First-principles data

Calculations on Fe9Co7 (space group Pm-3m) (j: 0.6, double counting: fixed, bands: r2scan, kelvin: 600) with r2SCAN+DMFT at 600 K with J = 0.6 eV and a fixed double counting yield a resistivity's change with a tenth of the assumed scattering rate of 21 %, a paramagnet's power factor at 600 K by DMFT of 0.2 μW/(cm K²) and a paramagnet's electronic thermal conductivity at 600 K by DMFT of 29.6 W/(m K).

With r2SCAN+DMFT at 600 K with a fixed double counting, we obtain for Fe3Ni13 (space group P-6m2) a resistivity's change with a tenth of the assumed scattering rate of 16 % and a paramagnet's electronic thermal conductivity at 600 K by DMFT of 19.9 W/(m K).

With r2SCAN+DMFT at 600 K with a fixed double counting, we obtain for RbMn2Te4 (space group P2/m) a resistivity's change with a tenth of the assumed scattering rate of 24 % and a paramagnet's electronic thermal conductivity at 600 K by DMFT of 5.1 W/(m K).

Calculations on fcc cobalt (double counting: fixed, bands: r2scan, kelvin: 600) with r2SCAN+DMFT at 600 K with a fixed double counting yield a resistivity's change with a tenth of the assumed scattering rate of 59 %.

With r2SCAN+DMFT at 600 K, we obtain for CuRuO4 (space group Pnc2) a resistivity's change with a tenth of the assumed scattering rate of 68 %.

Calculations on FeB-type manganese monoboride with r2SCAN+DMFT at 600 K with a fixed double counting yield a resistivity's change with a tenth of the assumed scattering rate of 14 % and a paramagnet's electronic thermal conductivity at 600 K by DMFT of 14.6 W/(m K).

With r2SCAN+DMFT at 600 K with a fixed double counting, we obtain for Y3Co13B2 (space group P6/mmm) a resistivity's change with a tenth of the assumed scattering rate of 32 % and a paramagnet's electronic thermal conductivity at 600 K by DMFT of 18.0 W/(m K).

With r2SCAN+DMFT at 600 K with a fixed double counting, we obtain for MnCoGa (space group I4mm) a resistivity's change with a tenth of the assumed scattering rate of 8 %, a paramagnet's power factor at 600 K by DMFT of 1.5 μW/(cm K²) and a paramagnet's electronic thermal conductivity at 600 K by DMFT of 8.1 W/(m K).

Calculations on MnFeB (space group C2/m) with r2SCAN+DMFT at 600 K with a fixed double counting yield a resistivity's change with a tenth of the assumed scattering rate of 21 %, a paramagnet's power factor at 600 K by DMFT of 0.0 μW/(cm K²) and a paramagnet's electronic thermal conductivity at 600 K by DMFT of 18.1 W/(m K).

With r2SCAN+DMFT at 600 K with a fixed double counting, we obtain for Lu2Co12P7 (space group P-6) a resistivity's change with a tenth of the assumed scattering rate of 44 % and a paramagnet's electronic thermal conductivity at 600 K by DMFT of 6.0 W/(m K).

With r2SCAN+DMFT at 600 K with a fixed double counting, we obtain for Fe4Pd5 (space group I4/mmm) a resistivity's change with a tenth of the assumed scattering rate of 4 %, a paramagnet's power factor at 600 K by DMFT of 0.9 μW/(cm K²) and a paramagnet's electronic thermal conductivity at 600 K by DMFT of 13.7 W/(m K).

Calculations on C1b MnNiSb with r2SCAN+DMFT at 600 K with a fixed double counting yield a resistivity's change with a tenth of the assumed scattering rate of 3 %, a paramagnet's power factor at 600 K by DMFT of 1.2 μW/(cm K²) and a paramagnet's electronic thermal conductivity at 600 K by DMFT of 7.7 W/(m K).

Calculations on Mn3Al4 (space group Immm) with r2SCAN+DMFT at 600 K with a fixed double counting yield a resistivity's change with a tenth of the assumed scattering rate of 2 %, a paramagnet's power factor at 600 K by DMFT of 0.3 μW/(cm K²) and a paramagnet's electronic thermal conductivity at 600 K by DMFT of 7.5 W/(m K).

Calculations on Co2CuGe2 (space group Pmma) with r2SCAN+DMFT at 600 K with a fixed double counting yield a resistivity's change with a tenth of the assumed scattering rate of 82 %.

Calculations on Fe4RhSi (space group P4/mmm) with r2SCAN+DMFT at 600 K with a fixed double counting yield a resistivity's change with a tenth of the assumed scattering rate of 10 %, a paramagnet's power factor at 600 K by DMFT of 0.5 μW/(cm K²) and a paramagnet's electronic thermal conductivity at 600 K by DMFT of 13.1 W/(m K).

With r2SCAN+DMFT at 600 K with J = 1.1 eV and a fixed double counting, we obtain for Mn3Pd5 (space group Cmmm) (j: 1.1, double counting: fixed, bands: r2scan, kelvin: 600) a resistivity's change with a tenth of the assumed scattering rate of 31 %, a paramagnet's power factor at 600 K by DMFT of 5.2 μW/(cm K²) and a paramagnet's electronic thermal conductivity at 600 K by DMFT of 23.0 W/(m K).